First-principles data

* PbCdTe2 in R-3m, Br substituting for Te, 1 in 14: DFT (r2SCAN) (remark: doubtful: it includes the strain energy of another functional's geometry) ΔE_sub -0.94 eV
* Cs₃SnPb₂I₉ in P-3m1: DFT-PBEsol cell volume per atom 47.9 Å3/atom
* Co, (001) thin film, about 10 Å thick: rVV10 work function Φ 4.94 eV
* GaAlN₂ in Cm, neutral V_{Ga} (site 2 of 3), 36-atom cell, from the pure elements: MACE-MPA-0 (machine-learned potential) E_f 6.52 eV
* TlBiSeTe in R3m: SevenNet-l3i5 (machine-learned potential) Hill shear modulus 12.89 GPa, VRH Young's modulus 33.67 GPa, elastic stiffness coefficient c11 50.99 GPa, elastic stiffness coefficient c12 19.39 GPa, elastic stiffness coefficient c13 21.66 GPa, elastic stiffness coefficient c33 35.69 GPa
* rock-salt GaN in Fm-3m, (001) surface, 6.4 Å film: revPBE+D3(BJ) surface energy γ 1.59 J/m2
* wurtzite GaAs in P6₃mc, (11-20) face, 12.0 Å film: DFT-PBEsol IP 5.05 eV; vs measured: GaAs (F-43m): ionisation energy = 5.5 eV (photoemission threshold)
* ScRh3B in Pm-3m, neutral Sc-on-Rh antisite, 40-atom cell, from the pure elements: DFT (LDA) (remark: doubtful: it includes the strain energy of another functional's geometry) E_f -0.17 eV
* Ni₆AlBi in P4/mmm: DFT-PBEsol (remark: doubtful) electronic density of states near the Fermi level (within about 0.4 eV) 0.652 states/eV per atom
* ScGaN₂ in P3m1, (11-20) face, 5.1 Å film: DFT-PBE conduction band minimum below the vacuum level 2.92 eV
* CoNi₂Si₆ in P-3m1, (10-10) face, 13.2 Å film: DFT-PBE surface energy γ 1.51 J/m2
* Cu3Au-type Pt₃Zn: DFT-PBEsol electronic density of states near the Fermi level (within about 0.2 eV) 0.889 states/eV per atom, mean carrier speed at the Fermi energy 4.105 10⁵ m/s